Calculated properties

compound, symmetry, system, method, remark, result
"a rearranged form of bare monoclinic ZrO2(001), after replacing 2.8 O per nm² by 2 F each", -, 1.07 nm² cell, r2SCAN+rVV10, -, "pre-modification mean Bader charge of surface Zr that becomes bonded to 2 added F 2.61 e; mean Bader charge of surface Zr bonded to 2 added F, after modification 2.70 e; initial mean bond distance to back-bonded O neighbors, intact bonds, for surface Zr that takes up 2 added F 2.108 Å; avg. Zr-O back bond length, modified surface, intact bonds, surface Zr with 2 added F 2.109 Å"
the reaction Si2Cl6* → 2 SiCl3* on Si-terminated CoSi2(111) precovered with 3.4 acac per nm², -, "1.49 nm² cell, acac: acetylacetonate", RPBE//rev-vdW-DF2, "the surface itself rearranges; the layer rearranges into a lower form than its reference; the layer has a lower arrangement that the search missed; counts from the reactant's rearranged layer; the top may be too high, as its layer is in a higher form than the reactant's; the barrier may be too low, as DFT didn't follow the whole path; the reactant is unbound in this method, so this means little", forward activation barrier from the adsorbed reactant 1.74 eV
3C-SiC, F-43m, "Cu on Si's site, 3C polytype, charge -1, spin 1, about C3v symmetry, nucleus: Si with 4 C at 1.84 to 1.90 Å, 3.13 Å from the atom with the most spin, mean of 3 alike", PBEsol on HSE06 geometries, -, site spin magnetisation (Voronoi-cell integration) 0.005 electrons
GaN(101̄0) (clean surface), -, "In atom (bonded to 3 C, and to N of the surface) of intact adsorbed InMe3, adsorbed at an areal density of 1.01/nm²", r2SCAN on r2SCAN+rVV10 geometries, "at best metastable, as a reacted form is lower", "ground-state Bader charge of In 1.26 e; Bader atomic charge q(In) in the core-hole final state, hole charge counted 1.59 e; adsorbate Bader electron gain in the core-hole state (overstates charge transfer) 0.25"
short-circuited metal-ferroelectric-metal capacitor with (001)-oriented Pca21 Hf₀.₅Zr₀.₅O₂ and RuAl(110) electrodes, -, "8 cation planes thick, ordered alloy, CsCl-type RuAl strained to fit the film, abrupt single-domain model, polarization counted from cubic fluorite, with 1/2 O removed and 1/2 N added for each outermost cation at its top interface", r2SCAN+rVV10, "not checked against measurements; such voltages were far off in lab checks, mostly with the wrong sign", "built-in bias V_bi (TE minus BE electron barrier, D = 0) 0.01 V"
"aqueous Ge–H oxidation of germanium, modeled as a Ge(GeH₃)F₂-H cluster, with peracetic acid as the oxidant", -, "3 additional H2O treated explicitly, etchant at 1 mol dm⁻³, oxidation in one elementary step as an alternative to the lowest route found", ωB97M-V/C-PCM//B3LYP-D4, "this method missed its lab check; probably too high, as this functional overestimates saddles with a long O-O bond; ωB97M-V's barriers for Ge and SiGe are far above those from measured etch rates", Gibbs free energy of activation ΔG‡ at 25 °C for the greatest climb from the reactants or any previously reached minimum 142.9 kJ/mol
"MFM capacitor at 0 V (ferroelectric: Pca21 HfO₂ (111), both electrodes: V (111))", -, "6 cation monolayers, bcc vanadium epitaxially strained to the film, atomically sharp interfaces, single domain, P measured from cubic fluorite", HSE06 band edges on the r2SCAN+rVV10 line-up, this method missed its lab check; an electrode reconstructed, electron Schottky barrier height with polarization pointing away from the interface 1.70 eV; φ_Bn at the interface where P points from the film into the electrode 1.88 eV; E_F − E_V at the interface that the polarisation points away from 4.42 eV; φ_Bp at the interface where P points from the film into the electrode 4.24 eV
"In-Ga-Zn oxide (amorphous, 4:1:1 metal atomic ratio)", -, "O atom (bonded to 3 In and 1 Ga; 2.77 Å from the defect) at an O vacancy holding two H (charge 0; as two H on metals; the missing O was bonded to 3 In and 1 Zn; nearest metals In at 2.2 Å, Zn at 2.2 Å, In at 2.3 Å, In at 2.5 Å and Ga at 3.2 Å)", r²SCAN, not checked against measurements; a learned potential made the glass; with the core hole its sign may differ, initial-state O 1s core-level shift (CLS) from the mean O binding energy in the defect-free film 0.32 eV; initial-state ΔBE(O 1s) vs. the same atom without the defect -0.10 eV